Ho₂RuB₆ (Pbam, orthorhombic) by r²SCAN -> intraband plasma frequency 1.66 eV, rms band velocity at the Fermi level 3.60 ×10⁵ m/s, electrical resistivity times electron MFP 69.3 ×10⁻¹⁶ Ω m², smallest principal plasma frequency 1.21 eV, maximum plasma frequency 1.87 eV, ρ_0λ along the best axis 56.8 ×10⁻¹⁶ Ω m²
Mg₂FeO₃ (P1̄, triclinic) by r²SCAN+U shifted to the HSE06 gap -> refractive index (589 nm, nearly ⊥ ab plane) 1.87, 589 nm refractive index along an indicatrix axis inclined at 42° to a 1.89, real part of the refractive index at 589 nm with the electric field 43° off the b axis 1.92
C₁₀H₁₈BaN₂O₁₈ (C2/m, monoclinic) by r²SCAN+rVV10 -> energy separation ΔE to the next valence band 0.02 eV
RbLiSeF₆ (P312, trigonal) by r²SCAN -> average volume per atom 17 Å^3/atom
Ba₃Mg₇Ag₄ (C2/m, monoclinic) by r²SCAN -> computed band gap 0.0 eV
Y5Ga2Sn (I4/mcm) by r²SCAN -> Ga–Ga nearest-neighbor distance 2.89 Å, nearest-neighbour bond length d(Y–Ga) 3.03 Å, nearest-neighbour bond length d(Y–Sn) 3.30 Å
HfCoCuAl (P-3m1) by r²SCAN -> absolute local spin moment on Co including SOC 0.96 Bohr magnetons
Ba₂Ag₂SeS₂ (C2/m, monoclinic) by r²SCAN+rVV10 shifted to the HSE06 gap -> long-wavelength limit of the optical refractive index n_∞ 2.43, optical dielectric constant 5.93, optical constant n at 589 nm 2.75, Δn (long-wavelength limit) 0.091, optical anisotropy Δn (589 nm) 0.201, lowest photon energy with direct absorption coefficient α_dir ≥ 1 μm⁻¹ 2.14 eV
Y₂TaPt₄Si₃ (P4̄m2, tetragonal) by r²SCAN -> ε_1 at 633 nm 7.0, imaginary part of the dielectric function at 633 nm 12
Mg₄W₂O₉ (C2/c, monoclinic) by r²SCAN+U -> elastic constant C11 261 GPa, elastic constant C12 125 GPa, elastic constant C13 93.8 GPa, elastic constant C22 292 GPa, elastic constant C23 90.2 GPa, elastic constant C33 254 GPa
Rb₂CaYbSb₂ (P4̄m2, tetragonal) by r²SCAN+rVV10 -> E_form -1.0 eV atom⁻¹
Ba₂IrPt₃Sb₄ (P4̄m2, tetragonal) by r²SCAN -> average partial charge on barium by Bader partitioning 1.31 e, average partial charge on iridium by Bader partitioning -0.87 e, average partial charge on platinum by Bader partitioning -1.02 e, average partial charge on antimony by Bader partitioning 0.32 e